First-principles data

ReAs (rhenium arsenide) [P213] was studied in r²SCAN, where its volume equals 15.8 Å³ per atom. Within r²SCAN, Mg2TlSn2As5 (magnesium thallium tin arsenide) [P1] is found to have a volume of 28.3 Å³ per atom. Within r2SCANh, B20 ruthenium monosilicide is found to have a volume of 12.9 Å³ per atom. Within r2SCAN+rVV10, Fr2AgVSe4 (francium silver vanadium selenide) [Fddd] is found to have a volume of 34.5 Å³ per atom. Within HSE06+D3, LiLaCu2Se3 (lithium lanthanum copper selenide) [Pnma] is found to have a volume of 18.9 Å³ per atom. Sr5Rh16O32 (strontium rhodium oxide) [P1] was studied in r²SCAN, where its volume equals 11.6 Å³ per atom. Rb7Ce4GdS12 [P2/m] was studied in r2SCAN+rVV10, where its volume equals 29.4 Å³ per atom. Within LDA, CeNiGe3 (cerium nickel germanide) [I4mm] is found to have a volume of 17.3 Å³ per atom.